Calculated properties

r²SCAN gives Cu$_2$ZnTcO$_6$ in Fmmm, orthorhombic a magnetic moment of 0.00 Bohr magnetons per atom.
r²SCAN gives ScCmO$_3$ in Pnma, orthorhombic a D$_{calc}$ of 8.80 g/cm3, a signed distance to the hull of all other phases (positive above) of -25 meV/atom and an atomization energy per atom of 6.98 eV per atom.
DD-r²SCANH predicts that Na$_2$MgC$_4$ in I$\bar{4}$2d, tetragonal has a theoretical electronic band gap of 7.43 eV.
r²SCAN gives Sr$_2$FeRhO$_6$ in I4/mmm, tetragonal a magnetic moment of 0.60 Bohr magnetons per atom.